First-principles data

Sc3Zn (I4/mmm)
functional: DFT-HSE06
remark: doubtful: it relaxed to a cell whose proportions differ from the given one's by over 8%
softest optical mode frequency at q = 0 (negative if unstable): 100.2 1/cm

KVCl6 (R-3), lattice parameters set to RbVCl6 values
functional: DFT-r2SCAN
softest optical mode frequency at q = 0 (negative if unstable): 37.80 1/cm

TiFe2Co2Au (Imm2), +2% equibiaxial strain in (001), other strain components zero
functional: DFT-PBEsol
remark: doubtful
softest optical mode frequency at q = 0 (negative if unstable): 117.8 1/cm

Ca3AsBrCl2 (P4/mmm)
functional: DFT-PBEsol
softest optical mode frequency at q = 0 (negative if unstable): 31.67 1/cm
mean clamped-ion dielectric constant: 4.937
long-wavelength refractive index n_∞ averaged over polarisation directions: 2.222

BaCdGa (P63/mmc), on the lattice of BaCdSn
functional: DFT-HSE06
softest optical mode frequency at q = 0 (negative if unstable): 45.40 1/cm

TiPd7 (I4/mmm), +2.4% (100) biaxial strain
functional: DFT-r2SCAN
softest optical mode frequency at q = 0 (negative if unstable): 85.82 1/cm

Hf3ZrPd2 (P4mm)
functional: PET-OMat-S (machine-learned potential)
softest optical mode frequency at q = 0 (negative if unstable): 55.59 1/cm

tetragonal platinous sulfide, -1.5% strain applied along the [100] axis
functional: DFT-HSE06
softest optical mode frequency at q = 0 (negative if unstable): 112.5 1/cm